According to HSE06 + spin-orbit coupling, Si0.3125Ge0.6875/Si0.8125Ge0.1875 on Si0.75Ge0.25(001) has a conduction-band edge of Si0.8125Ge0.1875 above that of Si0.3125Ge0.6875 of -0.257 eV, a valence-band edge of Si0.3125Ge0.6875 above that of Si0.8125Ge0.1875 of 0.494 eV, a calculated band gap Eg of Si0.3125Ge0.6875 of 0.771 eV and a calculated band gap Eg of Si0.8125Ge0.1875 of 1.01 eV.
According to r²SCAN, Na2AlSi3ON5 (P21) has a calculated energy band gap of 4.31 eV.
According to r2SCAN+rVV10, cubic CuCl (110)/tetragonal CuAlS2 (101), coincidence cell 2 has a work of separation W_sep of 0.978 J m⁻², a shortest distance across the interface of 2.15 Å and a dipole-induced potential shift at the interface of -0.324 eV.
According to HSE06 + spin-orbit coupling, Zn0.25Cd0.75Se/Zn0.625Mg0.375Se0.375Te0.625 on Zn0.25Cd0.75Se(001) has a conduction-band edge of Zn0.625Mg0.375Se0.375Te0.625 above that of Zn0.25Cd0.75Se of 1.03 eV, a valence-band edge of Zn0.25Cd0.75Se above that of Zn0.625Mg0.375Se0.375Te0.625 of -0.422 eV, a calculated band gap Eg of Zn0.25Cd0.75Se of 1.54 eV and a calculated band gap Eg of Zn0.625Mg0.375Se0.375Te0.625 of 2.14 eV.